We ran DFT (r2SCAN) on Ba₄N₂HBr (R-3m, rhombohedral) ((0001) biaxial strain, ε = -0.75%) and found that its static ε_r is 50.2.
We ran DFT-PBEsol on CsLiSnBr2Cl4 (C2) and found that its static ε_r is 6.5.